DFT results

formula; symmetry; functional; result
terbium dialuminide; Fd-3m; r²SCAN; "width of the hyperbolic range of photon energy 0.00 eV; chroma C* 6; lightness L* 83.2; redness a* -2; yellowness b* 6; least plasma energy over polarisations 3.62 eV"
TiCuGeAs; P4/nmm; r²SCAN; "width of the hyperbolic range of photon energy 0.00 eV; chroma C* 1; lightness L* 76; redness a* 0.00; yellowness b* -1; least plasma energy over polarisations 1.80 eV"
La2In3Sn3; Pmmm; r²SCAN; "width of the hyperbolic range of photon energy 0.00 eV; chroma C* 5; lightness L* 87; redness a* 0.00; yellowness b* 5; least plasma energy over polarisations 5.87 eV"
FeSiB; C2/m; r²SCAN; "width of the hyperbolic range of photon energy 0.00 eV; chroma C* 2; lightness L* 76; redness a* 0.00; yellowness b* 1.4; least plasma energy over polarisations 0.78 eV"
Sc5Ge3; P63/mcm; r²SCAN; "width of the hyperbolic range of photon energy 0.00 eV; chroma C* 4; lightness L* 76; redness a* -1; yellowness b* 4; least plasma energy over polarisations 1.72 eV"
Pt2Cu3; R-3m; r²SCAN; "width of the hyperbolic range of photon energy 0.00 eV; chroma C* 8; lightness L* 86; redness a* 1; yellowness b* 8; least plasma energy over polarisations 5.33 eV"
Ti2NbPd; Fm-3m; r²SCAN+rVV10; "width of the hyperbolic range of photon energy 0.00 eV; chroma C* 3; lightness L* 86.7; redness a* 0.00; yellowness b* 3; least plasma energy over polarisations 4.45 eV"
Nd3NiTe; P21/m; r²SCAN; "width of the hyperbolic range of photon energy 0.00 eV; chroma C* 6; lightness L* 75; redness a* 0.00; yellowness b* 6; least plasma energy over polarisations 1.55 eV"
NdMgGa; P-62m; r²SCAN; "width of the hyperbolic range of photon energy 0.00 eV; chroma C* 8; lightness L* 82; redness a* -4; yellowness b* 7; share of sunlight that a flat surface absorbs 41 %"
Pt7InSb2; I4/mmm; r²SCAN+rVV10; "width of the hyperbolic range of photon energy 0.00 eV; chroma C* 5; lightness L* 83; redness a* 1; yellowness b* 5; least plasma energy over polarisations 4.79 eV"
WFe; Pm-3m; r²SCAN; "width of the hyperbolic range of photon energy 0.00 eV; chroma C* 6; lightness L* 75; redness a* 5; yellowness b* -3; least plasma energy over polarisations 4.54 eV"
Zr3TaN2; Cmcm; r²SCAN; "width of the hyperbolic range of photon energy 0.00 eV; chroma C* 3; lightness L* 74; redness a* -3; yellowness b* -2; least plasma energy over polarisations 3.31 eV"
Ba2Tl3Sn; P3m1; r²SCAN; "width of the hyperbolic range of photon energy 0.00 eV; chroma C* 1; lightness L* 75.6; redness a* 1; yellowness b* 0.0; least plasma energy over polarisations 2.56 eV"
YPt5Al2; I4/mmm; r²SCAN; "width of the hyperbolic range of photon energy 0.00 eV; chroma C* 3; lightness L* 77; redness a* 0.00; yellowness b* -3; least plasma energy over polarisations 4.05 eV"
MoCoB; Pnma; r²SCAN; "width of the hyperbolic range of photon energy 0.00 eV; chroma C* 4; lightness L* 81.7; redness a* 1; yellowness b* 4; ratio of the second-greatest to the greatest of the three principal plasma energies 0.81"
La4InSb2; I-42d; r²SCAN+rVV10; "width of the hyperbolic range of photon energy 0.00 eV; chroma C* 4; lightness L* 70; redness a* -2; yellowness b* 4; least plasma energy over polarisations 1.43 eV"